crystal & space group & expt. & method & result \\
\hline
Cs$_4$Br$_9$Cl$_3$ & Pm & - & r2SCAN+rVV10 & density 3.91 g cm⁻³; E$_{hull}$ (compound itself excluded from the hull) 0 meV atom⁻¹; cohesion energy 2.47 eV/atom \\
cubic AlLiK$_2$F$_6$ & Fm$\bar{3}$m & AlLiK2F6 (high-temperature form, P3m1): density = 2.998 g/cm³ (single crystal, X-ray density, X-ray diffraction) & r2SCAN & density 3.15 g cm⁻³; E$_{hull}$ (compound itself excluded from the hull) -34 meV atom⁻¹; cohesion energy 4.71 eV/atom \\
Tl$_2$Pd$_6$B & Fm$\bar{3}$m & - & PBEsol & density 12.80 g cm⁻³; D(E$_F$) 0.42 per eV per atom \\
In$_2$RhLa & Cmcm & - & r2SCAN & density 8.43 g cm⁻³; E$_{hull}$ (compound itself excluded from the hull) -47 meV atom⁻¹; cohesion energy 4.31 eV/atom; D(E$_F$) 0.40 per eV per atom \\
β-NaS & P63/mmc & density = 2.05 g/cm³ (β, Li2O2 type) & r2SCAN+rVV10 & density 2.14 g cm⁻³; E$_{hull}$ (compound itself excluded from the hull) -17 meV atom⁻¹ \\
AuSnAs & Cc & - & optB86b-vdW & density 8.75 g cm⁻³; E$_{hull}$ (compound itself excluded from the hull) 6 meV atom⁻¹ \\
Sn$_2$Pb$_3$Cs & P$\bar{3}$m1 & - & r2SCAN+rVV10 & density 7.79 g cm⁻³; E$_{hull}$ (compound itself excluded from the hull) 72 meV atom⁻¹; cohesion energy 2.96 eV/atom; D(E$_F$) 0.45 per eV per atom \\
CaF2-type CoSi$_2$ & - & density = 4.94 g/cm³ (cubic, theoretical density), cohesive energy = 341.1 kcal/mol (latent heat of sublimation) & r2SCAN & density 5.09 g cm⁻³; E$_{hull}$ (compound itself excluded from the hull) -82 meV atom⁻¹; cohesion energy 5.09 eV/atom; D(E$_F$) 0.32 per eV per atom \\
AlBe$_2$AgS$_4$ & R3m & - & PBEsol & density 3.65 g cm⁻³ \\
RhAsS & Pmn2$_1$ & RhAsS (pyrite type, Pa-3): density = 7.22 g/cm³ (298 K, X-ray density) & r2SCAN+rVV10 & density 6.97 g cm⁻³; E$_{hull}$ (compound itself excluded from the hull) 40 meV atom⁻¹; cohesion energy 4.71 eV/atom \\
Cd$_4$Mg$_2$Ba & I4/mmm & - & r2SCAN+rVV10 & density 6.10 g cm⁻³; E$_{hull}$ (compound itself excluded from the hull) -9 meV atom⁻¹; cohesion energy 1.85 eV/atom; D(E$_F$) 0.32 per eV per atom \\
L21 GaNi$_2$Sc & - & - & PBEsol & density 7.29 g cm⁻³; D(E$_F$) 0.59 per eV per atom \\
TlPd$_6$NaB$_2$ & P6/mmm & - & r2SCAN & density 9.90 g cm⁻³; E$_{hull}$ (compound itself excluded from the hull) -10 meV atom⁻¹; cohesion energy 4.34 eV/atom; D(E$_F$) 0.20 per eV per atom \\
PdBaSb$_3$ & Pm$\bar{3}$m & - & PBEsol & density 6.82 g cm⁻³; D(E$_F$) 0.83 per eV per atom \\
ZnCuCa$_2$ & P6$_3$/mmc & - & r2SCAN+rVV10 & density 3.17 g cm⁻³; cohesion energy 2.70 eV/atom \\
Ti$_5$Hf$_2$ScN$_8$ & I4/mmm & - & PBEsol & density 7.74 g cm⁻³; D(E$_F$) 0.41 per eV per atom \\
TaCaLi$_3$O$_5$ & Cm & - & r2SCAN & density 4.84 g cm⁻³; cohesion energy 5.68 eV/atom \\
Rh$_2$Ru$_2$TcLi & P$\bar{6}$m2 & - & r2SCAN & density 10.40 g cm⁻³; E$_{hull}$ (compound itself excluded from the hull) 71 meV atom⁻¹; cohesion energy 5.27 eV/atom; D(E$_F$) 0.90 per eV per atom \\
LuTlS$_2$ & R$\bar{3}$m & - & r2SCAN & density 7.32 g cm⁻³; E$_{hull}$ (compound itself excluded from the hull) -37 meV atom⁻¹; cohesion energy 4.74 eV/atom \\
YbMgCu4 & F-43m & - & r2SCAN & density 8.25 g cm⁻³; E$_{hull}$ (compound itself excluded from the hull) -24 meV atom⁻¹; cohesion energy 3.41 eV/atom; D(E$_F$) 0.75 per eV per atom \\
Cs$_2$AlBO$_8$H$_8$ & P4/n & - & r2SCAN & density 3.07 g cm⁻³; E$_{hull}$ (compound itself excluded from the hull) 15 meV atom⁻¹; cohesion energy 4.32 eV/atom \\
BiCsP$_2$Se$_6$ & Pc & - & r2SCAN & density 4.46 g cm⁻³; E$_{hull}$ (compound itself excluded from the hull) 46 meV atom⁻¹; cohesion energy 2.96 eV/atom \\
Na$_5$Sb$_2$ & R$\bar{3}$m & - & r2SCAN & density 2.92 g cm⁻³; E$_{hull}$ (compound itself excluded from the hull) 69 meV atom⁻¹; cohesion energy 1.99 eV/atom; D(E$_F$) 0.72 per eV per atom \\
Al$_2$Co$_2$YC & P4/mmm & - & r2SCAN & density 5.51 g cm⁻³; cohesion energy 5.02 eV/atom; D(E$_F$) 0.365 per eV per atom \\